Computed values

With r²SCAN, we obtain for O8SiSn6 (F-43m) an energy above hull of 54 meV/atom, a cohesive energy of 4.80 eV/atom, a density of 5.19 g/cm³ and a formation energy with spin-orbit coupling of -1.662 eV/atom.
Calculations on CoO7P2Zn (P2_1/c) with r2SCAN+U yield an energy above hull of 0.0 meV/atom and a density of 4.09 g/cm³.
Calculations on As2O7SrZn (P2_1/c) with r²SCAN yield an energy above hull of 0.0 meV/atom, a cohesive energy of 4.53 eV/atom and a density of 4.55 g/cm³.
With r2SCAN+U, we obtain for FeRhTeO6 (P42nm) an energy above hull of 0.0 meV/atom, a density of 6.49 g/cm³ and a formation energy with spin-orbit coupling of -1.299 eV/atom.